Calculated properties

OH-terminated α-cristobalite SiO₂(101), 4.9 single SiOH/nm², reaction O-Sn(NMe2)3* → O-Sn(NMe2)(NMeCH2)* + HNMe2 (hydrogen transfer between ligands; following O-H* + Sn(NMe2)4 → O-Sn(NMe2)3* + HNMe2; the grafted Sn is bonded to one O of the surface), surface supercell of 1.63 nm²; RPBE//r²SCAN+rVV10 (remark: not checked against measurements; a lower path may exist); activation barrier: 2.14 eV